DFT results

HfCp(NMe2)3 adsorbed on hydroxylated monoclinic ZrO2(-111), with 4.5 bridging OH per nm², adsorbed as the whole molecule, 0.75 per square nanometre
functional: r2SCAN+rVV10
remark: not checked against measurements; at best metastable, as a reacted form is lower in r2SCAN+rVV10
ΔE_ads (negative means binding): -1.30 eV

CoCp(CO)2 adsorbed on chlorinated monoclinic HfO2(-111), with 2.3 terminal Cl and 6.9 bridging Cl per nm², adsorbed as the whole molecule, 0.76 per square nanometre
functional: rev-vdW-DF2//r2SCAN+rVV10
remark: not checked against measurements
ΔE_ads (negative means binding): -0.48 eV

SiMe3Cl adsorbed on bare NiSi(010), in the setting Pnma, whose b is the shortest axis, coverage 0.89 per nm², intact
functional: rev-vdW-DF2
remark: not checked against measurements; may include a relaxation of the slab itself; the thin slab distorts; the surface is metastable, as it has a lower form; at best metastable, as a reacted form is lower in r2SCAN+rVV10
ΔE_ads (negative means binding): -0.56 eV

HfI₄ on non-crystalline SiO₂ with 4.1 F per nm², adsorbed as the whole molecule, 0.69 per square nanometre
functional: RPBE-D3//r2SCAN+rVV10
remark: not checked against measurements; one small patch, and a learned potential made the glass; the surface is metastable, as it has a lower form
ΔE_ads (negative means binding): -0.55 eV